DFT results

CsInBiH in P3m1, +2% biaxial strain in the (0001) plane, other dimensions held
functional: HSE06
median energy of the optical transitions: 3.069 eV
energy relative to the unstrained cell: 4.724 meV/atom
mean in-plane stress, positive in tension: 1.219 GPa

AgInTe2 in P3m1, -0.8% biaxial strain in the (0001) plane
functional: PBEsol
density of states within about 0.2 eV of the Fermi level: 0.186 states/eV per atom
mean Fermi velocity: 2.859 10⁵ m/s
energy relative to the unstrained cell: 1.044 meV/atom
mean in-plane stress, positive in tension: -0.629 GPa

Cs2MnF6 in P-3m1, -2% biaxial strain in the (0001) plane
functional: PBEsol
strain normal to the (0001) plane: 2.174 %

Ni$_4$CoAl$_5$ in P4/mmm
functional: r²SCAN
remark: doubtful: it includes the strain energy of another functional's geometry
formation energy: -0.66 eV per atom

B5PAs3Sb in R3m, +0.5% biaxial strain in the (0001) plane
functional: MACE-MPA-0 (machine-learned potential)
energy relative to the unstrained cell: 0.627 meV/atom
mean in-plane stress, positive in tension: 1.423 GPa

MgCd$_2$Zn$_2$O$_5$ in I$\bar{4}$m2
functional: HSE06
calculated smallest direct gap: 1.928 eV
median energy of the optical transitions: 8.567 eV

Mg$_2$RuAl in P6$_3$/mmc
functional: TM
density of states within about 0.2 eV of the Fermi level: 0.495 states/eV per atom

Zr$_8$Ru$_3$Pd in P4/mmm
functional: PET-OMat-S (machine-learned potential)
bulk modulus: 128 GPa

L12 Fe$_3$Ge, +2% uniaxial strain along [001], other dimensions held
functional: PBEsol
mean distance to the nearest neighbour: 2.534 Å
shortest distance from Ge to its first shell of neighbours: 2.534 Å
longest distance from Ge to its first shell of neighbours: 2.560 Å

UMn$_2$Ge$_2$ in I4/mmm
functional: HSE06
calculated band gap: 0.00 eV
experiment: band gap = 0 eV (ThCr2Si2 type, a metal, no gap)

NaLiSc2S4 in P3m1, at 16 GPa
functional: HSE06
calculated smallest direct gap: 3.226 eV

HgBe$_3$S$_3$Te in R3m
functional: PET-OMat-S (machine-learned potential)
lowest optical phonon at the zone centre (negative if imaginary): 19.62 cm⁻¹

Ba$_7$Sc$_3$N$_2$ in I4/mmm
functional: PET-MAD-S 1.6 (machine-learned potential)
bulk modulus: 21 GPa

AuAgC$_4$P$_4$ in P2/c
functional: N12-SX
calculated band gap: 1.82 eV

Ga$_3$AlAsSb$_3$ in R3m
functional: r²SCAN+D4
density of states within about 0.2 eV of the Fermi level: 0.026 states/eV per atom

ScCr$_4$C$_4$ in I4/m, at 6 GPa
functional: WC
calculated band gap: 0.00 eV

Fe4PdMn4 in I4/mmm
functional: r²SCAN
density of states within about 0.2 eV of the Fermi level: 0.629 states/eV per atom
spin polarisation near the Fermi level: -51.05 %
largest spin moment on one atom: 3.735 μB

In$_2$CS in I$\bar{4}$2d
functional: HSE06
lattice constant a: 5.550 Å
lattice constant c: 10.70 Å
density: 5.513 g/cm³
mean distance to the nearest neighbour: 2.283 Å
shortest distance from In to its first shell of neighbours: 2.171 Å
longest distance from In to its first shell of neighbours: 2.171 Å

Hf6ZnBi2 in P-62m
functional: SOGGA11
volume: 22.9 Å³ per atom

CuSiP$_2$ in I$\bar{4}$2d
functional: SG4
density of states within about 0.2 eV of the Fermi level: 0.530 states/eV per atom

germanium(IV) fluoride (GeF$_4$) in I$\bar{4}$3m, at 2 GPa
functional: LDA
calculated smallest direct gap: 5.654 eV

Sc$_2$Au$_2$Cd$_3$ in R$\bar{3}$m, -3.6% biaxial strain in the (0001) plane
functional: r²SCAN
density of states within about 0.2 eV of the Fermi level: 0.462 states/eV per atom
energy relative to the unstrained cell: 34.02 meV/atom
mean in-plane stress, positive in tension: -7.205 GPa

Fe3Sn4 in C2/m, at 1.5 GPa
functional: PBEsol
longest distance from Fe to its first shell of neighbours: 2.797 Å
change in volume: -1.377 %

SrZrN$_2$ in I$\bar{4}$2d
functional: HSE06
volume: 17.8 Å³ per atom